First-principles data

Formula & Space group & Theory & Remark & Result \\
\hline
La$_3$PS$_2$ & C2/m & PET-MAD-S 1.6 (machine-learned potential) & - & shear modulus (Hill average) 43.76 GPa; Young's modulus (Hill average) 111.0 GPa; highest zone-centre vibration of the computed cell 269.8 cm⁻¹; Poisson's ratio (Hill average) 0.268; longitudinal speed of sound in a polycrystal 5.045 km/s; transverse speed of sound in a polycrystal 2.841 km/s \\
manganese beryllium telluride (Mn$_5$BeTe$_6$) & Cm & MACE-MPA-0 (machine-learned potential) & not the ground state & shear modulus (Hill average) 15.49 GPa; Young's modulus (Hill average) 41.53 GPa; highest zone-centre vibration of the computed cell 398.2 cm⁻¹; energy of mixing from BeTe and MnTe in the F-43m structure 24.20 meV/atom; Poisson's ratio (Hill average) 0.340; longitudinal speed of sound in a polycrystal 3.710 km/s \\
WRu4 & I4/m & PET-OMat-S (machine-learned potential) & - & shear modulus (Hill average) 150.9 GPa; Young's modulus (Hill average) 385.1 GPa; elastic constant C11 456.6 GPa; elastic constant C12 182.3 GPa; elastic constant C13 223.2 GPa; elastic constant C33 406.6 GPa \\
La$_4$AsTe$_3$ & R$\bar{3}$m & PET-MAD-S 1.6 (machine-learned potential) & - & shear modulus (Hill average) 29.50 GPa; Young's modulus (Hill average) 75.59 GPa; elastic constant C11 95.90 GPa; elastic constant C12 31.96 GPa; elastic constant C13 44.96 GPa; elastic constant C33 82.21 GPa \\
V5Mn6Si & Cmmm & PET-OMat-S (machine-learned potential) & - & shear modulus (Hill average) 116.7 GPa; Young's modulus (Hill average) 295.2 GPa; Poisson's ratio (Hill average) 0.265; longitudinal speed of sound in a polycrystal 7.097 km/s; transverse speed of sound in a polycrystal 4.013 km/s; elastic Debye temperature 585.4 K \\
BaRh2In & P63/mmc & PET-OMat-S (machine-learned potential) & - & shear modulus (Hill average) 21.07 GPa; Young's modulus (Hill average) 56.42 GPa; elastic constant C11 143.9 GPa; elastic constant C12 75.40 GPa; elastic constant C13 17.35 GPa; elastic constant C33 72.74 GPa \\
zirconium niobium vanadium germanide (ZrNbVGe$_6$) & P2 & PET-OMat-S (machine-learned potential) & - & shear modulus (Hill average) 82.64 GPa; Young's modulus (Hill average) 204.5 GPa; highest zone-centre vibration of the computed cell 257.2 cm⁻¹; energy of mixing from Zr2VGe6 and Nb2VGe6 in the C222 structure -2.574 meV/atom; Poisson's ratio (Hill average) 0.237; longitudinal speed of sound in a polycrystal 5.671 km/s \\
intermetallic Ta$_4$Mo$_2$Zn$_3$Ga & Amm2 & PET-OMAD-S (machine-learned potential) & - & shear modulus (Hill average) 86.18 GPa; Young's modulus (Hill average) 225.9 GPa; highest zone-centre vibration of the computed cell 322.5 cm⁻¹; Poisson's ratio (Hill average) 0.311; longitudinal speed of sound in a polycrystal 4.963 km/s; transverse speed of sound in a polycrystal 2.601 km/s \\
hafnium niobium carbide (Hf$_2$Nb$_2$C$_3$) & C2/m & PET-OMat-S (machine-learned potential) & - & shear modulus (Hill average) 146.8 GPa; Young's modulus (Hill average) 357.3 GPa; Poisson's ratio (Hill average) 0.217; longitudinal speed of sound in a polycrystal 6.330 km/s; transverse speed of sound in a polycrystal 3.807 km/s; elastic Debye temperature 525.8 K \\
ordered CdS$_{0.75}$Se$_{0.25}$ & Pmmm & SOGGA11 & - & shear modulus (Hill average) 36.97 GPa; Young's modulus (Hill average) 95.91 GPa; Poisson's ratio (Hill average) 0.297; longitudinal speed of sound in a polycrystal 4.554 km/s; transverse speed of sound in a polycrystal 2.446 km/s; elastic Debye temperature 294.8 K \\
strontium metavanadate & C2/c & PBEsol & - & shear modulus (Hill average) 11.98 GPa; Young's modulus (Hill average) 31.66 GPa; Poisson's ratio (Hill average) 0.322; longitudinal speed of sound in a polycrystal 3.913 km/s; transverse speed of sound in a polycrystal 2.006 km/s \\
intermetallic Sc$_5$NiAg$_4$ & P4/mmm & PET-OMat-S (machine-learned potential) & - & shear modulus (Hill average) 29.44 GPa; Young's modulus (Hill average) 79.06 GPa; elastic constant C11 108.2 GPa; elastic constant C12 69.54 GPa; elastic constant C13 72.64 GPa; elastic constant C33 107.1 GPa \\
Cs2KRbIn4O4 & P1, #1 & MACE-MPA-0 (machine-learned potential) & - & shear modulus (Hill average) 8.70 GPa; Young's modulus (Hill average) 22.24 GPa; highest zone-centre vibration of the computed cell 315.1 cm⁻¹; energy of mixing from CsRbIn2O2 and CsKIn2O2 in the Cm structure 0.459 meV/atom; Poisson's ratio (Hill average) 0.279; longitudinal speed of sound in a polycrystal 2.522 km/s \\
tantalum silicide (Ta$_3$Si$_2$) & P4/mbm & PET-OMAD-S (machine-learned potential) & - & shear modulus (Hill average) 112.7 GPa; Young's modulus (Hill average) 285.5 GPa; elastic constant C11 361.3 GPa; elastic constant C12 133.4 GPa; elastic constant C13 139.7 GPa; elastic constant C33 293.3 GPa \\
cesium silver chloride (Cs$_2$AgCl) & Cmcm & MACE-MPA-0 (machine-learned potential) & - & shear modulus (Hill average) 3.37 GPa; Young's modulus (Hill average) 8.77 GPa; Poisson's ratio (Hill average) 0.302; longitudinal speed of sound in a polycrystal 1.813 km/s; transverse speed of sound in a polycrystal 0.965 km/s; elastic Debye temperature 88.99 K \\
CaZn2AlSi & I-4m2 & PET-OMAD-S (machine-learned potential) & - & shear modulus (Hill average) 37.45 GPa; Young's modulus (Hill average) 94.95 GPa; elastic constant C11 101.0 GPa; elastic constant C12 50.54 GPa; elastic constant C13 44.62 GPa; elastic constant C33 134.1 GPa \\
YCoRuGe2 & I-4m2 & MACE-MPA-0 (machine-learned potential) & - & shear modulus (Hill average) 54.50 GPa; Young's modulus (Hill average) 142.3 GPa; elastic constant C11 181.3 GPa; elastic constant C12 85.44 GPa; elastic constant C13 97.27 GPa; elastic constant C33 177.0 GPa \\
Cd8SeTe7 & Pmm2 & SevenNet-0 (machine-learned potential) & - & shear modulus (Hill average) 10.12 GPa; Young's modulus (Hill average) 27.71 GPa; highest zone-centre vibration of the computed cell 155.5 cm⁻¹; Poisson's ratio (Hill average) 0.369; longitudinal speed of sound in a polycrystal 2.990 km/s; transverse speed of sound in a polycrystal 1.362 km/s \\
intermetallic AgCu$_5$ & P4/mmm & MACE-MPA-0 (machine-learned potential) & - & shear modulus (Hill average) 41.23 GPa; Young's modulus (Hill average) 110.9 GPa; elastic constant C11 186.3 GPa; elastic constant C12 67.96 GPa; elastic constant C13 109.5 GPa; elastic constant C33 132.3 GPa \\
Sc8As2SeS5 & Immm & PET-OMAD-S (machine-learned potential) & - & shear modulus (Hill average) 55.43 GPa; Young's modulus (Hill average) 139.7 GPa; highest zone-centre vibration of the computed cell 310.2 cm⁻¹; energy of mixing from Sc4AsSe3 and Sc4AsS3 in the Cmmm structure 7.669 meV/atom; Poisson's ratio (Hill average) 0.260; longitudinal speed of sound in a polycrystal 6.310 km/s \\
B$_8$As$_3$P$_5$ & Cm & PET-MAD-S 1.6 (machine-learned potential) & - & shear modulus (Hill average) 143.4 GPa; Young's modulus (Hill average) 329.2 GPa; highest zone-centre vibration of the computed cell 789.6 cm⁻¹; energy of mixing from BP and BAs in the P63mc structure 15.45 meV/atom; Poisson's ratio (Hill average) 0.148; Vickers hardness (empirical estimate) 21.65 GPa \\
K$_2$TeBr$_4$ & I4/mmm & PBEsol+D3 & - & shear modulus (Hill average) 7.15 GPa; Young's modulus (Hill average) 18.23 GPa; elastic constant C11 37.40 GPa; elastic constant C12 9.37 GPa; elastic constant C13 5.08 GPa; elastic constant C33 17.16 GPa \\
hafnium gallium nitride (Hf$_6$Ga$_2$N) & Fm$\bar{3}$m & PET-OMat-S (machine-learned potential) & - & shear modulus (Hill average) 41.11 GPa; Young's modulus (Hill average) 111.7 GPa; elastic constant C11 161.0 GPa; elastic constant C12 117.0 GPa; elastic constant C44 62.42 GPa; highest zone-centre vibration of the computed cell 511.3 cm⁻¹ \\
Cs$_2$AuCuSeS & P1 & PBEsol & doubtful: it relaxed to a cell whose proportions differ from the given one's by over 8% & shear modulus (Hill average) 6.25 GPa; Young's modulus (Hill average) 16.62 GPa; Poisson's ratio (Hill average) 0.331; longitudinal speed of sound in a polycrystal 2.232 km/s; transverse speed of sound in a polycrystal 1.123 km/s; elastic Debye temperature 114.0 K \\